Simulation summary

| crystal | symmetry | system | method | remark | result |
|---|---|---|---|---|---|
| amorphous In-Ga-O with In:Ga = 1:1 | - | Ga atom (bonded to 5 O; 3.93 Å from the defect) at interstitial H (charge +1; as a hydroxyl; nearest metals Ga at 2.4 Å, In at 2.6 Å, Ga at 2.9 Å, In at 3.0 Å and In at 3.2 Å) | r²SCAN | such values missed their lab check; a learned potential made the glass | ⁷¹Ga quadrupolar coupling constant C_Q -14.0 MHz; η (EFG) 0.45 |
| 4H-SiC | P63mc | N on C's site next to a vacancy of Si, 4H polytype, charge 0, spin 3/2, on the hexagonal site of C and the quasi-cubic site of Si, about Cs symmetry, nucleus: C with 4 Si at 1.88 to 1.91 Å, 2.92 Å from the atom with the most spin, mean of 2 alike | PBEsol on HSE06 geometries | a state with opposed spins is lower; not HSE06's ground state | A_iso(¹³C) 6.12 MHz; dipolar ¹³C hyperfine coupling constant T (A∥ = a_iso + 2T) 1.70 MHz; net unpaired spin inside the atomic Voronoi polyhedron 0.049 electrons |
| gas-phase electron-impact dissociative ionization e + AsO2(OH) → AsO(OH)⁺ + O + 2e | - | - | CCSD(T)//ωB97X-D3(BJ) | not checked against measurements | thermodynamic energy threshold E_thr at 0 K 13.64 eV |
| one As atom replacing one Si atom 4.4 Å under the Si-terminated (112) face of MoSi2 in its tetragonal form | - | - | BEEF-vdW on rescaled rev-vdW-DF2 geometries | the same calculation in rev-vdW-DF2 missed its lab check on pure metals | formation energy of substitutional As at the Si site relative to AsH3(g) − 3/2 H2(g) and Si(s) 0.01 eV |
| gas-phase reaction MoF3(OH)2 → MoF3(OH) + OH | - | - | a collision-limit estimate on ωB97M(2)//PBE0-D3(BJ) | not checked against measurements | log10 of an upper bound on the high-pressure rate constant in s⁻¹ at 200 °C -19.3; log10 of an upper bound on the high-pressure rate constant in s⁻¹ at 300 °C -12.7; log10 of an upper bound on the high-pressure rate constant in s⁻¹ at 400 °C -8.0 |
| wurtzite AlN with Si on 6.25% of the cation sites and compensating vacancies on 2.08% of the cation sites | - | (0001) film at -1% biaxial strain, one quasi-random Al44Si3N48 cell | PBEsol | not checked against measurements | unit-cell dimension a 3.073 Å; c-axis length 5.005 Å |
| F_i in a-In-Zn-O (In:Zn = 1:1) | - | at a site where it rests at charge -1 as a fluoride ion, with F bonded to In at 2.14 Å, In at 2.29 Å, Fermi level at the conduction band minimum, against ½F2 | HSE06 (relaxed in HSE06) | a learned potential made the glass; not checked against measurements; one site in one model | E_f (q = -1) -3.07 eV |
| decomposition of surface-bound CH3NC(CH2)NCH2 to surface-bound CH3NCCH2 and CH2N on silicon-terminated NiSi2(111) | - | - | optB88-vdW//rev-vdW-DF2 | the same calculation in rev-vdW-DF2 missed its lab check | barrier height from the adsorbed reactant to the transition state 0.99 eV |
| gaseous FeH2 | - | name: iron dihydride | binary-encounter-Bethe (BEB) theory on Hartree-Fock orbitals with an ωB97M-V threshold | not checked against measurements; Hartree-Fock's electronic state may differ from DFT's | total cross section for ionization by electron impact at 12 eV 0.325 Å²; total cross section for ionization by electron impact at 15 eV 1.13 Å²; total cross section for ionization by electron impact at 20 eV 2.24 Å²; total cross section for ionization by electron impact at 30 eV 3.57 Å²; total cross section for ionization by electron impact at 50 eV 4.39 Å²; total cross section for ionization by electron impact at 70 eV 4.46 Å² |
| molybdenum (110) surface with a quarter of its top-layer atoms replaced by silver | - | - | PBEsol | the added element's arrangement is assumed | work function φ 4.7 eV |
| hydrogen-covered 2×1 silicon (001) surface | - | band of the Ge-H stretch of GeH bonded to Ge and two Si (2 modes per cell) at the reacting site before the step BH3(g) + H* → BH2* + H2(g) (at a surface Ge atom next to Ge), 2.4 nm² cell | PBEsol | not checked against measurements; rough, from few k-points | infrared band strength per cell, summed over the two in-plane axes 76 km/mol |
| bixbyite indium(III) oxide | - | (H_i–N_O) defect complex, charge 0 | r²SCAN | - | Bader charge on a single In atom at 3.3 Å from the defect centre 1.92 e; Bader charge on a single O atom at 3.3 Å from the defect centre -1.29 e; average net Bader charge of 2 oxygen atoms at a distance of 3.4 Å from the defect centre -1.29 e; average net Bader charge of 2 indium atoms at a distance of 3.4 Å from the defect centre 1.92 e; Bader charge on a single O atom at 4.2 Å from the defect centre -1.28 e |
| the gas-phase ion-pair formation e⁻ + SF3Cl → SF3⁺ + Cl⁻ + e⁻ | - | - | B2GP-PLYP-D3(BJ)//ωB97X-D3(BJ) | not checked against measurements | thermodynamic energy threshold E_thr at 0 K 7.09 eV |
| the aqueous cleavage of the Si-N bond of SiF3-NHSi(OH)3 (a cluster model of silicon nitride) by OH⁻ | - | 3 further explicit waters, etchant at 1 mol/L, associative path | ωB97M-V/SMD//B3LYP-D4 | this method missed its lab check; the change with temperature is unreliable; ωB97M-V's Si-N barriers are far below those from measured etch rates | effective activation Gibbs energy at 80 °C (maximum rise above the lowest preceding minimum, reactants included) 68.1 kJ mol⁻¹; log10(k_Eyring/s⁻¹) per bond at 80 °C with 1 mol/L etchant 2.8 |
| tantalum | Im-3m, No. 229 | unsupported nanowire of diameter 1.06 nm with its axis along [100], made, 16 atoms per repeat, 300 K, current along the wire | PBEsol + non-self-consistent spin-orbit coupling on rescaled r²SCAN geometries | not checked against measurements; run without spin, though it may be magnetic | ballistic quantum conductance at ΔE_F = -0.2 eV 9.73 G₀; ballistic quantum conductance at ΔE_F = -0.1 eV 9.15 G₀; ballistic quantum conductance at ΔE_F = +0.1 eV 13.8 G₀; ballistic quantum conductance at ΔE_F = +0.2 eV 14.0 G₀ |
| gaseous TeCl2⁻ | - | doublet, anion of: tellurium dichloride | ωB97X-D3(BJ) | - | Hirshfeld charge on Te -0.06 e; Hirshfeld charge q(Cl) per atom -0.47 e; spin population (Hirshfeld) of the tellurium atom 0.87; Hirshfeld atomic spin population of each Cl 0.06 |
| single gas-phase pair of neutral K and V atoms | - | lowest electronic state found | scalar-relativistic r²SCAN | - | energy gap between the two lowest electronic configurations found at 0.35 Å 0.61 eV; energy gap between the two lowest electronic configurations found at 0.7 Å 0.04 eV; energy gap between the two lowest electronic configurations found at 0.8 Å 0.47 eV; energy gap between the two lowest electronic configurations found at 0.9 Å 0.04 eV; energy gap between the two lowest electronic configurations found at 1 Å 0.20 eV; energy gap between the two lowest electronic configurations found at 1.5 Å 0.86 eV |
| amorphous In-Ga oxide (In:Ga = 3:1) | - | O atom (bonded to 4 In at 2.08 to 2.35 Å), defect-free, quenched sample 3 | r²SCAN | such values missed their lab check; a learned potential made the glass | oxygen-17 quadrupolar coupling C_Q 4.12 MHz; η (EFG) 0.46 |
| the gas-phase dissociation Ge(OH)(OtBu) → Ge(OH) + OtBu | - | - | PBE0-D3(BJ)//ωB97X-D3(BJ) | not checked against measurements | bond cleavage energy at 0 K 3.87 eV |
| a shorted capacitor of tetragonal (P4mm) BaTiO3 (001) between Cr(001) electrodes | - | 17 cation planes thick, ending in TiO2, bcc Cr strained to fit the film, abrupt single-domain model | RPBE on r²SCAN+rVV10 geometries | the same calculation in r2SCAN+rVV10 missed its lab check; sensitive to spin; carriers spilled into the film in r2SCAN+rVV10, so barriers and fields reflect a pinned band edge, not the interface; includes any change in the interface's bonding | change in electron Schottky barrier height on polarization reversal (P away from minus toward the electrode) 0.60 eV |
| gaseous TaCl3(NEtMe)⁺ | - | singlet, cation of: trichloro(ethylmethylamido)tantalum | ωB97X-D3(BJ) | - | min. Ta-Cl distance (centre to ligand) 2.219 Å; maximum Ta–Cl distance (central atom to ligand) 2.241 Å; tantalum–nitrogen distance 1.872 Å; angle subtended at Ta by two Cl atoms 111 degrees; θ_min(Cl–Ta–N) 107 degrees; widest angle at tantalum between Ta–Cl and Ta–N bonds 108 degrees |
| β-Si3N4 | P63/m | O on N's site, charge +1, C3h symmetry | r²SCAN | - | mean O–Si distance (defect O to 3 Si neighbours) 1.800 Å; total spin magnetic moment 0 Bohr magnetons |
| clean, distorted cubic TaN(100) surface | - | surface Ta atom (bonded to 5 N, and to C of the adsorbate; 0.7 Å below the adsorbate-free surface's top heavy atom) beside reacted SiMe3(NHSiMe3) (split into C3H10NSi (on Ta) and C3H9Si (on Ta)), coverage 0.65 per nm² | r²SCAN ΔSCF on r²SCAN+rVV10 geometries | its lab check passed, but had no case like this; the thin slab distorts; the surface is metastable, as it has a lower form; the slab is probably too thin, so it may be 0.4 eV off; other products may be lower | XPS chemical shift of Ta 4f7/2 from the substrate component -0.09 eV; initial-state component of the Ta 4f7/2 binding energy shift with respect to the substrate line -0.17 eV; screening component of the substrate-referenced tantalum 4f7/2 binding-energy shift 0.08 eV |
| 2-atom Ta cluster on the unpassivated (001) surface of β-Mo2N-type tetragonal W2N | - | lowest form found, unreacted with the surface | RPBE | the same calculation in r2SCAN+rVV10 missed its lab check; rests on an intact structure that is metastable against reacting with the surface; the surface is metastable, as it has a lower form | −E_form per atom of the adsorbed cluster, relative to isolated adatoms (positive = stable) 0.18 eV; E_(N−1) + E_1 − E_N (adsorbed clusters and isolated adatom) 0.37 eV; ΔE per atom relative to bulk metal 1.51 eV; cluster binding energy per atom with respect to atoms in vacuum (> 0 if bound) 5.97 eV |